Formula  Space group  Case  Theory  Remark  Formation enthalpy [eV atom⁻¹]  measured
Al2PAs  P-4m2  -  PET-OMAD-S (machine-learned potential)  -  -0.49  -
WC  Cmcm  -  PBE  doubtful: it includes the strain energy of another functional's geometry  0.33  WC (P-6m2): formation enthalpy -40.2 kJ/mol (298 K)
In2GaAlSe6  R3  -  MS2  doubtful: it includes the strain energy of another functional's geometry  -0.58  -
YAl4N5  R-3m  -  PBEsol  doubtful: it includes the strain energy of another functional's geometry  -1.52  -
TiV2NbO8  Immm  -  optB88-vdW  -  -2.93  -
Sb2Te3  R-3m  -  r2SCAN+D3(BJ)  -  -0.13  formation enthalpy -56.5 kJ/mol (rhombohedral, 298 K)
TbEu2Os  Pnma  -  PBE+U  -  0.09  -
Co2PtRh  Cmmm  -  PBE  -  -0.01  -
Ti3PtSi4  Pm  -  LDA  doubtful: it includes the strain energy of another functional's geometry  -0.66  -
RuNiGe2  Pmn21  -  r2SCAN+rVV10  doubtful: it includes the strain energy of another functional's geometry  -0.30  -
Nb3SnS8  P-4m2  -  rev-vdW-DF2  -  -0.70  -
SrGa2H2  P-3m1  -  PET-OMat-S (machine-learned potential)  -  -0.41  -
Mo2Al2Cu  I4mm  -  SevenNet-0 (machine-learned potential)  doubtful: it relaxed to a cell whose proportions differ from the given one's by over 8%  -0.16  -
Sr2Zr2P3Cl3  Amm2  -  PBE  -  -1.39  -
InAuO  Cmme  -  PBEsol  -  -0.26  -
AlB2N2As  Cm  -  LDA  -  -0.56  -
Lu4Ni7Ge6  Im-3m  -  PBE  -  -0.67  -
PbBi  R-3m  -  TPSS  doubtful: it includes the strain energy of another functional's geometry  0.02  -
IrAl2  I4/mmm  -  r2SCAN  -  -0.78  -
PdPtCu6  Fm-3m  -  PET-OMat-S (machine-learned potential)  -  -0.13  -
Ni2B2O5  P-1  -  PBE+U  -  -2.15  -
TaZrSe4  P2/m  -  PBE  doubtful: it includes the strain energy of another functional's geometry  -1.05  -
MgCo3Ni3Sn6  Cmm2  -  PBEsol  -  -0.20  -
Ti3TaSi8  C222  -  r2SCAN  -  -0.51  -
Fe2Co3Ni  P3m1  -  LDA  doubtful: it includes the strain energy of another functional's geometry  0.12  -
ordered In0.5Ga0.5Se  P-6m2  -  RPBE+D3  doubtful: it includes the strain energy of another functional's geometry  -0.58  -
GeSc2SeTe3  R3m  -  r2SCAN  doubtful: it includes the strain energy of another functional's geometry  -1.10  -
Cs4SnTeS3  Imm2  33% unlike-species pairs, Cm ordering  PW91  doubtful: it includes the strain energy of another functional's geometry  -0.95  -
BaInAs  P63/mmc  -  PBEsol  -  -0.61  -
ilmenite-type ZnSiO3  R-3  -  SevenNet-0 (machine-learned potential)  -  -2.16  ZnSiO3 (phase not stated): formation enthalpy -1262 kJ/mol
Al4TeSe2S  P3m1  -  PBE+D3(BJ)  -  -0.59  -
FeCoPd  P3m1  -  TPSS  doubtful: it includes the strain energy of another functional's geometry  0.09  -